Ba$_{4}$Fe$_{3}$HfO$_{12}$ (R3m, rhombohedral) by DFT (r2SCAN) (remark: the magnetic order is undecided) => saturation magnetisation μ_0M_s 0.04 T, energy by which FM order is favored over the best competing order -49 meV per magnetic atom
Cr$_{5}$O$_{8}$ (P$\bar{1}$, triclinic) by DFT (r2SCAN) => saturation magnetisation μ_0M_s 0.00 T, magnitude of the spin polarisation P at the Fermi energy 0.0 %, energy by which FM order is favored over the best competing order -47 meV per magnetic atom
CaMn$_{2}$P$_{2}$ (P$\bar{3}$m1, trigonal) by r2SCAN+rVV10 => saturation magnetisation μ_0M_s 0.00 T, energy by which FM order is favored over the best competing order -416 meV per magnetic atom
Ba$_{2}$CoMnO$_{6}$ (C2/m, monoclinic) by r2SCAN+U => saturation magnetisation μ_0M_s 0.36 T, magnitude of the spin polarisation P at the Fermi energy 100 %
V3Ni5Be8 (I4/mmm) by r2SCAN+rVV10 => saturation magnetisation μ_0M_s 0.00 T, magnitude of the spin polarisation P at the Fermi energy 0.0 %
Ba$_{2}$MnO$_{6}$Ti (Fm$\bar{3}$m, cubic) by DFT (r2SCAN) => saturation magnetisation μ_0M_s 0.00 T
Gd$_{2}$Ge$_{2}$O$_{12}$SiW (C2, monoclinic) by r2SCAN+U (remark: the magnetic order is undecided) => saturation magnetisation μ_0M_s 0.78 T, energy by which FM order is favored over the best competing order 0.0 meV per magnetic atom
O$_{6}$ReSr$_{2}$Ti (Fm$\bar{3}$m, cubic) by DFT (r2SCAN) => saturation magnetisation μ_0M_s 0.00 T, magnitude of the spin polarisation P at the Fermi energy 0.0 %
iron(II) oxide (P321, trigonal) by r2SCAN+U => saturation magnetisation μ_0M_s 0.00 T, energy by which FM order is favored over the best competing order -53 meV per magnetic atom
Co$_{2}$O$_{4}$V (I4$_{1}$/amd, tetragonal) by r2SCAN+U => saturation magnetisation μ_0M_s 0.79 T, energy by which FM order is favored over the best competing order 8 meV per magnetic atom; vs observed: Co2O4V (spinel, Fd-3m): saturation moment per atom = 0.03 μB
Ba$_{3}$FeN$_{3}$ (P6$_{3}$/m, hexagonal) by DFT (r2SCAN) => saturation magnetisation μ_0M_s 0.00 T, magnitude of the spin polarisation P at the Fermi energy 0.0 %, energy by which FM order is favored over the best competing order -45 meV per magnetic atom
Co$_{3}$O$_{8}$Sr$_{3}$ (P$\bar{3}$, trigonal) by r2SCAN+U => saturation magnetisation μ_0M_s 0.43 T
Na2MnWO6 (Fm-3m) by DFT (r2SCAN) => saturation magnetisation μ_0M_s 0.00 T
Fe$_{3}$Li$_{4}$NiO$_{8}$ (C2/m, monoclinic) by DFT (r2SCAN) => saturation magnetisation μ_0M_s 0.00 T, energy by which FM order is favored over the best competing order -17 meV per magnetic atom
Ca2Co3O7 (C2/m) by DFT (r2SCAN) (remark: the magnetic order is undecided) => saturation magnetisation μ_0M_s 0.00 T
Mn6ZnGaC2 (Fm-3m) by DFT (r2SCAN) => saturation magnetisation μ_0M_s 0.00 T, magnitude of the spin polarisation P at the Fermi energy 0.0 %, energy by which FM order is favored over the best competing order -30 meV per magnetic atom